Simulation summary

crystal, space group, theory, remark, ω_max(Γ) [cm^-1]
triclinic Ba4 O26 Ti11, P1, r²SCAN, without LO-TO splitting, 910
triclinic C6H4CuN5, P-1, r2SCAN+rVV10, without LO-TO splitting, 3211
YCuSnSe3, Cmcm, r²SCAN, has imaginary modes; without LO-TO splitting, 202
LaCuMgSe3, P21/m, r²SCAN, without LO-TO splitting, 247
GeSi2O6, C2/c, r²SCAN, without LO-TO splitting, 1160
monoclinic C4 Ta2 Ti3, C2/m, r²SCAN, without LO-TO splitting, 721
cubic H6 Mg2 Os1, Fm-3m, r²SCAN, has imaginary modes; without LO-TO splitting, 2151
tetragonal Ge2 Pt2 Y1, P4/nmm, r²SCAN, has imaginary modes; without LO-TO splitting, 258
K2NaGaAs2, Ibam, r2SCAN+rVV10, without LO-TO splitting, 232
hexagonal B1 O3 Sb1 Sr3, P63/mmc, r²SCAN, without LO-TO splitting, 1229
monoclinic yttrium dicarbide, C2/m, r²SCAN, without LO-TO splitting, 1754
trigonal La1 Mo1 O6 Sc1, P312, r²SCAN, without LO-TO splitting, 769